Simulation summary

With DFT (r2SCAN), we obtain for F on O's site next to a vacancy of Al in rhombohedral LaAlO3 (R-3c) (remark: a level of F_O–v_Al may be missing) a metastable (1-/2-) thermodynamic transition level above the valence band edge of 0.27 eV.
With PBE0, we obtain for a La-for-Zr substitution complexed with a La-for-Zr substitution in ZrSiO4 (I41/amd, #141) a metastable (1-/2-) thermodynamic transition level above the valence band edge of 1.14 eV.
With DFT (r2SCAN), we obtain for the O vacancy complexed with the O vacancy in theta-Al2O3 (remark: v_O–v_O(+3) is lower with its parts further apart) a metastable (3+/2+) thermodynamic transition level above the valence band edge of 1.22 eV.